Hf₂V₄Cu₃C₃ (No. 15) was studied in r2SCAN, where its electron occupation of the 2p subshell per carbon atom equals 3.3 and its centre of gravity of the occupied C 2p states with respect to the Fermi energy equals -4.31 eV.
Within r2SCAN, AuHfN (No. 139) is found to have an electron occupation of the 5d subshell per gold atom of 9.6, a centre of gravity of the occupied Au 5d states with respect to the Fermi energy of -5.01 eV, an electron occupation of the 5d subshell per hafnium atom of 2.2, a centre of gravity of the occupied Hf 5d states with respect to the Fermi energy of -4.84 eV, an electron occupation of the 2p subshell per nitrogen atom of 4.1 and a centre of gravity of the occupied N 2p states with respect to the Fermi energy of -4.50 eV.
Mg₃FeO₄ (No. 11) was studied in r2SCAN+U, where its electron occupation of the 3d subshell per iron atom equals 6.2, its Fe 3d-band center vs. VBM (occupied states) equals -3.82 eV, its electron occupation of the 2p subshell per oxygen atom equals 5.5 and its O 2p-band center vs. VBM (occupied states) equals -4.17 eV.
Within r2SCAN, Y₆PtCu₂ (No. 71) is found to have an electron occupation of the 4d subshell per yttrium atom of 2.1, a centre of gravity of the occupied Y 4d states with respect to the Fermi energy of -1.54 eV, an electron occupation of the 5d subshell per platinum atom of 8.9, a centre of gravity of the occupied Pt 5d states with respect to the Fermi energy of -3.48 eV, an electron occupation of the 3d subshell per copper atom of 9.7 and a centre of gravity of the occupied Cu 3d states with respect to the Fermi energy of -3.42 eV.
Within r2SCAN+rVV10, CsAgSnBr6 (P312) is found to have an electron occupation of the 5p subshell per tin atom of 1.9, an electron occupation of the 4p subshell per bromine atom of 5.4 and a Br 4p-band center vs. VBM (occupied states) of -2.14 eV.
Ba₅RhAu₂ (No. 15) was studied in r2SCAN, where its electron occupation of the 5p subshell per barium atom equals 6.0, its centre of gravity of the occupied Ba 5p states with respect to the Fermi energy equals -14.18 eV, its electron occupation of the 4d subshell per rhodium atom equals 9.1, its centre of gravity of the occupied Rh 4d states with respect to the Fermi energy equals -1.73 eV, its electron occupation of the 5d subshell per gold atom equals 9.9 and its centre of gravity of the occupied Au 5d states with respect to the Fermi energy equals -4.57 eV.
Y12Co5Sb (Immm) was studied in r2SCAN, where its electron occupation of the 5p subshell per antimony atom equals 3.9 and its centre of gravity of the occupied Sb 5p states with respect to the Fermi energy equals -3.11 eV.
CaAuInAl (Amm2) was studied in r2SCAN, where its electron occupation of the 3p subshell per aluminum atom equals 2.5 and its centre of gravity of the occupied Al 3p states with respect to the Fermi energy equals -3.06 eV.
Within r2SCAN+U, AgCuCd₂F₈ (No. 2) is found to have an electron occupation of the 4d subshell per silver atom of 9.3, an Ag 4d-band center vs. VBM (occupied states) of -2.20 eV, an electron occupation of the 3d subshell per copper atom of 9.1, a Cu 3d-band center vs. VBM (occupied states) of -3.07 eV, an electron occupation of the 4d subshell per cadmium atom of 10 and a Cd 4d-band center vs. VBM (occupied states) of -5.88 eV.
Within r2SCAN, Sr₂AcNbO₆ (No. 14) is found to have an electron occupation of the 6d subshell per actinium atom of 1.2, an Ac 6d-band center vs. VBM (occupied states) of -2.20 eV, an electron occupation of the 5f subshell per actinium atom of 0.5, an Ac 5f-band center vs. VBM (occupied states) of -1.57 eV, an electron occupation of the 4d subshell per niobium atom of 2.5 and a Nb 4d-band center vs. VBM (occupied states) of -3.15 eV.
Within r2SCAN+U, SrBiFeO4 (P21/m) is found to have an electron occupation of the 6s subshell per bismuth atom of 1.6, a Bi 6s-band center vs. VBM (occupied states) of -8.47 eV, an electron occupation of the 6p subshell per bismuth atom of 1.5, a Bi 6p-band center vs. VBM (occupied states) of -3.32 eV, an electron occupation of the 3d subshell per iron atom of 5.7 and a Fe 3d-band center vs. VBM (occupied states) of -4.85 eV.
Within r2SCAN, Bi₂CdPtO₆ (No. 146) is found to have an electron occupation of the 6s subshell per bismuth atom of 1.8, a Bi 6s-band center vs. VBM (occupied states) of -9.16 eV, an electron occupation of the 6p subshell per bismuth atom of 1.4, a Bi 6p-band center vs. VBM (occupied states) of -4.10 eV, an electron occupation of the 4d subshell per cadmium atom of 9.9 and a Cd 4d-band center vs. VBM (occupied states) of -7.56 eV.
Ta6Nb5Pt (Immm) was studied in r2SCAN, where its electron occupation of the 5d subshell per tantalum atom equals 3.9, its centre of gravity of the occupied Ta 5d states with respect to the Fermi energy equals -1.87 eV, its electron occupation of the 4d subshell per niobium atom equals 4.4, its centre of gravity of the occupied Nb 4d states with respect to the Fermi energy equals -1.79 eV, its electron occupation of the 5d subshell per platinum atom equals 8.7 and its centre of gravity of the occupied Pt 5d states with respect to the Fermi energy equals -4.37 eV.
Within r2SCAN, La₂Cu₂SnSi (No. 187) is found to have an electron occupation of the 5d subshell per lanthanum atom of 2.0, a centre of gravity of the occupied La 5d states with respect to the Fermi energy of -2.46 eV, an electron occupation of the 4f subshell per lanthanum atom of 0.2, a centre of gravity of the occupied La 4f states with respect to the Fermi energy of -1.71 eV, an electron occupation of the 3d subshell per copper atom of 9.7 and a centre of gravity of the occupied Cu 3d states with respect to the Fermi energy of -3.28 eV.
CaV₄O₆ (No. 11) was studied in r2SCAN+U, where its electron occupation of the 3d subshell per vanadium atom equals 3.4, its V 3d-band center vs. VBM (occupied states) equals -2.49 eV, its electron occupation of the 2p subshell per oxygen atom equals 5.1 and its O 2p-band center vs. VBM (occupied states) equals -5.35 eV.
Within r2SCAN, NiInZrS₃ (No. 11) is found to have an electron occupation of the 3p subshell per sulfur atom of 4.6 and a centre of gravity of the occupied S 3p states with respect to the Fermi energy of -3.89 eV.
Within r2SCAN, La3AcZr4O14 (R-3m) is found to have an electron occupation of the 5f subshell per actinium atom of 0.4, an Ac 5f-band center vs. VBM (occupied states) of -1.57 eV, an electron occupation of the 4d subshell per zirconium atom of 1.7, a Zr 4d-band center vs. VBM (occupied states) of -2.60 eV, an electron occupation of the 2p subshell per oxygen atom of 4.9 and an O 2p-band center vs. VBM (occupied states) of -1.62 eV.
Within r2SCAN, La₄TiN₅ (No. 79) is found to have an electron occupation of the 2p subshell per nitrogen atom of 4.0 and a centre of gravity of the occupied N 2p states with respect to the Fermi energy of -2.98 eV.
CuPdSbSe₃ (No. 19) was studied in r2SCAN, where its electron occupation of the 3d subshell per copper atom equals 9.7, its Cu 3d-band center vs. VBM (occupied states) equals -2.03 eV, its electron occupation of the 4d subshell per palladium atom equals 9.0, its Pd 4d-band center vs. VBM (occupied states) equals -2.83 eV, its electron occupation of the 5s subshell per antimony atom equals 1.9 and its Sb 5s-band center vs. VBM (occupied states) equals -8.77 eV.
Within r2SCAN+rVV10, C14H8ClCrHgNO3 (P21) is found to have an electron occupation of the 3p subshell per chlorine atom of 5.6 and a Cl 3p-band center vs. VBM (occupied states) of -2.40 eV.
Within r2SCAN, La₂RhIr₃Si₄ (No. 115) is found to have an electron occupation of the 5d subshell per iridium atom of 8.0, a centre of gravity of the occupied Ir 5d states with respect to the Fermi energy of -3.77 eV, an electron occupation of the 3p subshell per silicon atom of 2.7 and a centre of gravity of the occupied Si 3p states with respect to the Fermi energy of -4.21 eV.
orthorhombic GdVO₃ was studied in r2SCAN+U, where its electron occupation of the 2p subshell per oxygen atom equals 5.0 and its O 2p-band center vs. VBM (occupied states) equals -4.38 eV.
HfTiMn (No. 74) was studied in r2SCAN, where its electron occupation of the 5d subshell per hafnium atom equals 3.1, its centre of gravity of the occupied Hf 5d states with respect to the Fermi energy equals -1.39 eV, its electron occupation of the 3d subshell per titanium atom equals 3.0, its centre of gravity of the occupied Ti 3d states with respect to the Fermi energy equals -1.28 eV, its electron occupation of the 3d subshell per manganese atom equals 5.7 and its centre of gravity of the occupied Mn 3d states with respect to the Fermi energy equals -2.39 eV.
Within r2SCAN, CoRu₅Ga₆ (No. 71) is found to have an electron occupation of the 3d subshell per cobalt atom of 7.9, a centre of gravity of the occupied Co 3d states with respect to the Fermi energy of -1.59 eV, an electron occupation of the 4d subshell per ruthenium atom of 7.5, a centre of gravity of the occupied Ru 4d states with respect to the Fermi energy of -2.07 eV, an electron occupation of the 4s subshell per gallium atom of 0.9 and a centre of gravity of the occupied Ga 4s states with respect to the Fermi energy of -7.48 eV.